NiSn(OH)$_6$ [R3, #146] / r²SCAN+U+rVV10 / E$_f$ -1.29 eV per atom
Na$_2$LiBi [P6$_3$/mmc, #194] / r²SCAN+rVV10 / E$_f$ -0.55 eV per atom
Ca$_2$AuP$_2$ [P4/mbm, #127] / DFT-r2SCAN / E$_f$ -0.92 eV per atom
Sc$_3$SnO [Pm$\bar{3}$m, #221] / DFT-PBE / E$_f$ -1.50 eV per atom
TaV2B6 [P6/mmm] / DFT-PBE / E$_f$ -0.71 eV per atom
Mg$_2$TaN$_3$ [Imm2, #44] / DFT-PBE / E$_f$ -1.07 eV per atom
NaBeP [P4/nmm] / r²SCAN+rVV10 / E$_f$ -0.56 eV per atom
Rb$_2$PdCr$_9$S$_{16}$ [P$\bar{1}$, #2] / DFT-r2SCAN / E$_f$ -1.07 eV per atom
Th$_7$Au$_3$ [P6$_3$mc, #186] / DFT-r2SCAN / E$_f$ -0.41 eV per atom
CsTlSe$_2$ [I$\bar{4}$m2, #119] / HSEsol / E$_f$ -0.75 eV per atom
Mg$_2$ZrBr$_6$ [P3m1, #156] / r²SCAN+rVV10 / E$_f$ -1.62 eV per atom
LiFeSe$_2$ [R3m, #160] / r²SCAN+rVV10 / E$_f$ -0.65 eV per atom